Calculated properties

With r²SCAN, we obtain for NbAg in P4/mmm a density of states within about 0.2 eV of the Fermi level of 0.963 states/eV per atom and a mean Fermi velocity of 5.156 10⁵ m/s. With r²SCAN, we obtain for AuCu₃Sn₄ in P2/m a density of states within about 0.2 eV of the Fermi level of 0.302 states/eV per atom.